DFT results

| compound | space group | system | functional | remark | result | experimental value |
|---|---|---|---|---|---|---|
| ThRh2 | P6_3/mmc, hexagonal | at a pressure of 4.5 GPa | DFT (r2SCAN) | - | lowest optical phonon at the zone centre (negative if imaginary) 64.48 cm⁻¹ | - |
| In2CS | P3m1 | - | PET-OMAD-S (machine-learned potential) | - | lowest optical phonon at the zone centre (negative if imaginary) 66.83 cm⁻¹ | - |
| layered perovskite Sr2MoO4 | I4/mmm | - | SevenNet-0 (machine-learned potential) | - | lowest optical phonon at the zone centre (negative if imaginary) 71.42 cm⁻¹ | - |
| InS | P6_3/mmc, hexagonal | - | PET-OMat-S+D3(BJ) (machine-learned potential) | - | lowest optical phonon at the zone centre (negative if imaginary) 21.33 cm⁻¹ | - |
| hcp Hf | - | under biaxial strain of +1.5% in the (10-10) plane | DFT-PBE | - | lowest optical phonon at the zone centre (negative if imaginary) 82.32 cm⁻¹ | - |
| tetragonal perovskite BaTiO3 | - | at a pressure of 8 GPa | PET-OMAD-S+D3(BJ) (machine-learned potential) | doubtful | lowest optical phonon at the zone centre (negative if imaginary) 95.72 cm⁻¹ | - |
| AlAs | - | uniaxial [001] strain of +1.2% | DFT-PBE | - | lowest optical phonon at the zone centre (negative if imaginary) 343.7 cm⁻¹; mean electronic relative permittivity 9.576; long-wavelength refractive index (mean over directions) 3.095 | unstrained AlAs (F-43m): refractive index 2.95 (at 850 nm); unstrained AlAs (zincblende, F-43m): electronic permittivity 8.16 |
| TaMo3 | Pm-3m, cubic | - | EAM (force field) | - | lowest optical phonon at the zone centre (negative if imaginary) 122.7 cm⁻¹ | - |
| SbGaN2 | P3m1, trigonal | - | DFT-PBEsol | - | lowest optical phonon at the zone centre (negative if imaginary) 70.79 cm⁻¹ | - |
| PbSnSeTe | R3m | at 3 GPa | PET-OMAD-S (machine-learned potential) | - | lowest optical phonon at the zone centre (negative if imaginary) 64.68 cm⁻¹ | - |
| AlN | - | under biaxial strain of +3.6% in the (0001) plane | DFT-PBEsol | - | lowest optical phonon at the zone centre (negative if imaginary) 248.4 cm⁻¹; mean electronic relative permittivity 4.690 | unstrained AlN (P63mc): electronic permittivity 4.6 |
| Zn2SeTe | P3m1, trigonal | under biaxial strain of -0.75% in the (11-20) plane | Stillinger-Weber (force field) | - | lowest optical phonon at the zone centre (negative if imaginary) 75.94 cm⁻¹ | - |
| SnGeO4 | Cmmm, orthorhombic | - | DFT (r2SCAN) | - | lowest optical phonon at the zone centre (negative if imaginary) 133.2 cm⁻¹ | - |
| NbO2 | P-3m1, trigonal | - | PBE+D3(BJ) | - | lowest optical phonon at the zone centre (negative if imaginary) 229.9 cm⁻¹ | - |
| B2NP | P3m1, trigonal | uniaxial [0001] strain of +3% | DFT-PBEsol | - | lowest optical phonon at the zone centre (negative if imaginary) 278.8 cm⁻¹ | - |
| scacchite (MnCl2) | - | in the unit cell of CdCl2 | rev-vdW-DF2 | - | lowest optical phonon at the zone centre (negative if imaginary) 128.6 cm⁻¹ | - |
| SnO | Pmn2_1, orthorhombic | under biaxial strain of +1.2% in the (010) plane | DFT (LDA) | - | lowest optical phonon at the zone centre (negative if imaginary) 99.62 cm⁻¹ | - |
| YHF | F-43m, cubic | - | DFT (LDA) | doubtful | lowest optical phonon at the zone centre (negative if imaginary) 327.2 cm⁻¹ | - |
| CaCd2P2 | P-3m1, trigonal | in the unit cell of CaCd2As2 | DFT-PBE | - | lowest optical phonon at the zone centre (negative if imaginary) 68.68 cm⁻¹ | - |
| NbTaMo2 | Fm-3m, cubic | - | DFT-PBEsol | - | lowest optical phonon at the zone centre (negative if imaginary) 189.1 cm⁻¹ | - |
| Ta2NiS5 | Cmcm, orthorhombic | under biaxial strain of -0.5% in the (010) plane | PBE+D3(BJ) | - | lowest optical phonon at the zone centre (negative if imaginary) 41.03 cm⁻¹ | - |
| SiGe5 | I-4m2, tetragonal | at a pressure of 3 GPa | Tersoff (force field) | - | lowest optical phonon at the zone centre (negative if imaginary) 129.7 cm⁻¹ | - |
| InGa2BAs4 | P3m1, trigonal | - | PET-OMat-S (machine-learned potential) | - | lowest optical phonon at the zone centre (negative if imaginary) 41.95 cm⁻¹ | - |
| CdCO3 | R-3c | on the lattice of MgCO3 | DFT-PBE | - | lowest optical phonon at the zone centre (negative if imaginary) -131.8 cm⁻¹ | - |
| FeNi | P4/mmm, tetragonal | in the unit cell of FePd | EAM (force field) | - | lowest optical phonon at the zone centre (negative if imaginary) 127.7 cm⁻¹ | - |
| InAlO3 | R3m, rhombohedral | under biaxial strain of -1.5% in the (10-10) plane | MACE-MPA-0 (machine-learned potential) | - | lowest optical phonon at the zone centre (negative if imaginary) 178.8 cm⁻¹ | - |
| MnB2 | P6/mmm, hexagonal | under biaxial strain of -3.6% in the (11-20) plane, other dimensions fixed | DFT-PBE | not the ground state | lowest optical phonon at the zone centre (negative if imaginary) 408.0 cm⁻¹ | - |
| InGaS2 | P6_3mc, hexagonal | - | PBE+D3(BJ) | - | lowest optical phonon at the zone centre (negative if imaginary) 21.24 cm⁻¹ | - |
| ZrTiO4 | F-43m, cubic | - | DFT-PBEsol | - | lowest optical phonon at the zone centre (negative if imaginary) 35.66 cm⁻¹; mean electronic relative permittivity 2.809; long-wavelength refractive index (mean over directions) 1.676; birefringence (extraordinary less ordinary index) 0.000 | ZrTiO4 (Pbcn): refractive index 2.2 (film, at 500 nm) |
| WS2 | - | ultrathin sheet | optB88-vdW | - | lowest optical phonon at the zone centre (negative if imaginary) 283.9 cm⁻¹ | - |
| Li2VSe2 | P-4m2 | - | PET-OMat-S (machine-learned potential) | - | lowest optical phonon at the zone centre (negative if imaginary) 98.98 cm⁻¹ | - |
| LaH2F | P6/mmm, hexagonal | - | SevenNet-l3i5+D3(BJ) (machine-learned potential) | - | lowest optical phonon at the zone centre (negative if imaginary) -26.74 cm⁻¹ | - |